{"compound": "hydrogenated amorphous silicon carbide (SiC:H) with 42% H (modelled as Si40C44H60)", "system": "reaction Si-CH3 + HCl → Si-Cl + CH4 of one molecule with one Si-CH3 bond, at one 1.89 Å bond picked as typical, with the attacked Si bonded to 4 C, and the leaving C to 3 H and 1 Si at angles of 111°, 111° and 112° to the bond, at the transition state", "method": "r2SCAN+rVV10", "remark": "the glass is a bond-switching model", "Bader charge of the attacked Si [e]": 2.67, "Bader charge of the leaving C [e]": -0.56, "Bader charge of the molecule's Cl [e]": -0.68, "Bader charge of the transferred H [e]": 0.26}
{"compound": "Si27C18O45H54 model of organosilicate glass (SiCOH) with a methyl-to-silicon ratio of 2:3", "system": "reaction Si-O + H2O → Si-OH + H-O of one molecule with one Si-O bond, at one 1.61 Å bond picked for a low transition state, with the attacked Si bonded to 4 O, and the leaving O to 2 Si at an angle of 133° to the bond, before the molecule comes", "method": "r2SCAN+rVV10", "remark": "the glass is a bond-switching model", "Bader charge of the attacked Si [e]": 3.27, "Bader charge of the leaving O [e]": -1.63}
{"compound": "non-crystalline SiCN hydrogenated to 39 at.% H (cell formula Si36N22C28H54)", "system": "reaction Si-CH3 + HCl → Si-Cl + CH4 of one molecule with one Si-CH3 bond, at one 1.86 Å bond picked as typical, with the attacked Si bonded to 2 N and 2 C, and the leaving C to 3 H and 1 Si at angles of 110°, 110° and 113° to the bond, before the molecule comes", "method": "r2SCAN+rVV10", "remark": "the glass is a bond-switching model", "Bader charge of the attacked Si [e]": 2.97, "Bader charge of the leaving C [e]": -0.70}
{"compound": "a-SiO2 with OH:Si = 1:6 (Si36O75H6 cell)", "system": "reaction Si-O + NH3 → Si-NH2 + H-O of one molecule with one Si-O bond, at one 1.62 Å bond picked for a low product, with the attacked Si bonded to 4 O, and the leaving O to 2 Si at an angle of 152° to the bond, before the molecule comes", "method": "r2SCAN+rVV10", "remark": "the glass is a bond-switching model", "Bader charge of the attacked Si [e]": 3.27, "Bader charge of the leaving O [e]": -1.64}